CsScSe2 (space group P-3m1, no. 164); r2SCAN meta-GGA; mean electron effective mass: 0.62 electron masses
Lu3CuO6 (space group P-1, no. 2); vdW-DF-C09; mean electron effective mass: 1.64 electron masses
SrAl2O4 (space group P21/m, no. 11); AM05; mean electron effective mass: 0.42 electron masses
CaHe2HfF6 (space group Fm-3m, no. 225); TASK (remark: doubtful); mean electron effective mass: 3.02 electron masses
K3InNb2O8 (space group P-3m1, no. 164); AM05; mean electron effective mass: 1.35 electron masses
Be2CuAlS4 (space group I-42m, no. 121); MVS; mean electron effective mass: 0.43 electron masses
MnSiO3 (space group Pmma); r²SCAN+rVV10 (remark: not the ground state); mean electron effective mass: 0.55 electron masses
K4H2SeSI2 (space group Pm, no. 6); DFT-LDA; mean electron effective mass: 0.33 electron masses
Tl2AlH5 (space group P4/mmm); HSE06 hybrid DFT; mean electron effective mass: 0.25 electron masses
LaGeNO2 (space group Imma, no. 74); DFT (PBEsol); mean electron effective mass: 0.76 electron masses
CdMg3SeTe3 (space group Amm2, no. 38); HSE03; mean electron effective mass: 0.18 electron masses
KLi2VSe4 (space group I-42m, no. 121); DFT (PBEsol); mean electron effective mass: 0.94 electron masses
CsAgS (space group P63/mmc, no. 194); DFT-LDA; mean electron effective mass: 0.09 electron masses
N4IBr3Cl4 (space group P-1); rVV10; mean electron effective mass: 1.54 electron masses
CaAl4As4Se (space group R3m, no. 160); r2SCAN meta-GGA (remark: doubtful); mean electron effective mass: 0.45 electron masses
Ba2Sr2Li3AgAs4 (space group Imm2); r2SCAN meta-GGA (remark: doubtful); mean electron effective mass: 0.38 electron masses
Au2Ga2SeS3 (space group Cm, no. 8); TASK; mean electron effective mass: 0.76 electron masses
TiRuIrAl (space group F-43m, no. 216); mTASK; mean electron effective mass: 0.31 electron masses
RbScC2S2O4 (space group P-1, no. 2); DFT (PBEsol); mean electron effective mass: 1.03 electron masses
RbKH2 (space group R3m, no. 160); vdW-DF; mean electron effective mass: 0.48 electron masses
NaAlS2 (space group R-3m); mBEEF; mean electron effective mass: 0.43 electron masses
B7N5P2 (space group I-4m2, no. 119); TASK; mean electron effective mass: 0.89 electron masses
Ge3Sn2S5Se5 (space group P3m1, no. 156); HSE06+D3(BJ); mean electron effective mass: 0.38 electron masses
Ba2RhVO6 (space group Fm-3m, no. 225); r2SCAN meta-GGA (remark: doubtful); mean electron effective mass: 0.32 electron masses